DFT results

(TiO2)0.837(Ta2O5)0.122(Lu2O3)0.041 glass was studied in r2SCAN+rVV10 (remark: a learned potential made the glass; this method failed its lab check; its conductivities tend to be low), where its Allen–Feldman thermal conductivity κ_AF at 300 K equals 0.973 W/m·K and its thermal diffusivity D at T = 300 K equals 0.386 mm²/s.

amorphous Pb50Zr50 oxide was studied in r2SCAN+rVV10 (remark: a learned potential made the glass; this method failed its lab check; its conductivities tend to be low), where its Allen–Feldman thermal conductivity κ_AF at 300 K equals 0.529 W/m·K and its thermal diffusivity D at T = 300 K equals 0.263 mm²/s.

Within r2SCAN+rVV10, (Al2O3)0.376(Ta2O5)0.333(HfO2)0.291 glass (remark: a learned potential made the glass; this method failed its lab check; its conductivities tend to be low) is found to have an Allen–Feldman thermal conductivity κ_AF at 300 K of 0.779 W/m·K and a thermal diffusivity D at T = 300 K of 0.327 mm²/s.

Within r2SCAN+rVV10, (SiO2)0.525(Al2O3)0.25(ZrO2)0.225 glass (remark: a learned potential made the glass; this method failed its lab check; its conductivities tend to be low) is found to have an Allen–Feldman thermal conductivity κ_AF at 300 K of 0.885 W/m·K and a thermal diffusivity D at T = 300 K of 0.440 mm²/s.

amorphous Ge32Si29Te39 was studied in r2SCAN+rVV10 (remark: a learned potential made the glass; this method failed its lab check; its conductivities tend to be low), where its Allen–Feldman thermal conductivity κ_AF at 300 K equals 0.169 W/m·K and its thermal diffusivity D at T = 300 K equals 0.127 mm²/s.

Within r2SCAN+rVV10, amorphous Sb48Te29Se23 (remark: a learned potential made the glass; this method failed its lab check; its conductivities tend to be low) is found to have an Allen–Feldman thermal conductivity κ_AF at 300 K of 0.172 W/m·K and a thermal diffusivity D at T = 300 K of 0.141 mm²/s.

Within r2SCAN+rVV10, Si68C22O10 glass (2.239 g/cc) (remark: a learned potential made the glass; this method failed its lab check; its conductivities tend to be low) is found to have an Allen–Feldman thermal conductivity κ_AF at 300 K of 0.680 W/m·K and a thermal diffusivity D at T = 300 K of 0.401 mm²/s.

(SnO2)0.503(In2O3)0.155(Ga2O3)0.135(ZnO)0.206 glass was studied in r2SCAN+rVV10 (remark: a learned potential made the glass; this method failed its lab check; its conductivities tend to be low), where its Allen–Feldman thermal conductivity κ_AF at 300 K equals 0.799 W/m·K and its thermal diffusivity D at T = 300 K equals 0.318 mm²/s.

In11Te89 glass was studied in r2SCAN+rVV10 (remark: a learned potential made the glass; this method failed its lab check; its conductivities tend to be low), where its Allen–Feldman thermal conductivity κ_AF at 300 K equals 0.133 W/m·K and its thermal diffusivity D at T = 300 K equals 0.120 mm²/s.

Within r2SCAN+rVV10, amorphous Al40Zn34In26 oxide (remark: a learned potential made the glass; this method failed its lab check; its conductivities tend to be low) is found to have an Allen–Feldman thermal conductivity κ_AF at 300 K of 0.825 W/m·K and a thermal diffusivity D at T = 300 K of 0.325 mm²/s.

Within r2SCAN+rVV10, amorphous SiAlMgCaON (25.7 at.% Si, 6.3 at.% Al, 5.5 at.% Mg, 4.6 at.% Ca, 31.8 at.% O and 26.1 at.% N) (remark: a learned potential made the glass; this method failed its lab check; its conductivities tend to be low) is found to have an Allen–Feldman thermal conductivity κ_AF at 300 K of 1.08 W/m·K and a thermal diffusivity D at T = 300 K of 0.513 mm²/s.

amorphous C48Si39N13 at 2.506 g/cm³ was studied in r2SCAN+rVV10 (remark: a learned potential made the glass; this method failed its lab check; its conductivities tend to be low), where its Allen–Feldman thermal conductivity κ_AF at 300 K equals 1.16 W/m·K and its thermal diffusivity D at T = 300 K equals 0.596 mm²/s.